{"compound": "pristine Ge(100) in the p(2×2) buckled-dimer reconstruction after an uptake of 6.3 Br atoms nm⁻²", "system": "recoil ejection of GeBr from the surface, kick along the outward normal to the group GeBr as a whole, which has 3 Ge-Ge bonds to the surface and whose Ge lies 2.18 Å below the highest atom, 1.28 nm² cell at 0 K, one trajectory after a recoil of 7.012 eV", "method": "r2SCAN molecular dynamics", "z(190.74 fs) − z(0) for GeBr [Å]": 3.50, "z(240.33 fs) − z(0) for GeBr [Å]": 4.02, "z(295.15 fs) − z(0) for GeBr [Å]": 4.53}